Simulation summary

LAK on r2SCAN geometries predicts that an O atom (bonded to 1 In, 2 Ga and 1 Zn; to 1 In, 1 Ga and 1 Zn without the defect; 3.60 Å from the defect) at an O vacancy holding one H (charge -1; as H on metal; the missing O was bonded to 1 In, 1 Ga and 2 Zn; nearest metals Zn at 1.6 Å, Zn at 1.9 Å, Ga at 2.2 Å, In at 2.6 Å and Ga at 3.0 Å) in InGaZnO4 quenched into the amorphous state at 3 K ps⁻¹ (remark: such values missed their lab check; a learned potential made the glass; metals trap two of the electrons, and in HSE06 such forms are almost never as stable as charge +1) has a ¹⁷O quadrupolar coupling constant C_Q of -2.01 MHz.